Simulation summary

β-Si3N4, pair made of a substitutional Ge impurity at the Si site and a substitutional C impurity at the N site (Ge(Si)–C(N)), net charge +1, on the nitrogen lattice site with 3 N–Si bonds of 1.73 Å by r2SCAN -> Bader charge of N (one atom 2.2 Å from the defect's centre, the lower in value of 2 sorts there) -2.11 e, Bader charge of N (one atom 2.2 Å from the defect's centre, the higher in value of 2 sorts there) -1.87 e, Bader charge of N (one atom 2.3 Å from the defect's centre) -2.12 e, Bader charge of Si (mean over 2 atoms 2.4 Å from the defect's centre) 3.04 e, Bader charge of N (one atom 2.5 Å from the defect's centre) -2.08 e, Bader charge of Si (one atom 2.7 Å from the defect's centre) 3.08 e